compound; theory; result
phosphorus-doped ZnTe with a dopant concentration of 10^18.5 cm⁻³, annealed at 450 °C after growth at 830 °C, an anion share of 0.67 and a hydrogen partial pressure of 10^−1 bar; VASP (PBEsol); "log10 p (cm^-3) 18.82; log10 of the solubility limit in cm⁻³ 19.77; chemical potential excess over saturation -0.473 eV"
4H-SiC, doped with 10^20.5 cm⁻³ Al, grown at 1950 °C with anion share 0.3; our DFT code (r2SCAN); "log10 p (cm^-3) 20.50; acceptor ionization energy EA 0.160 eV; chemical potential excess over saturation 0.173 eV"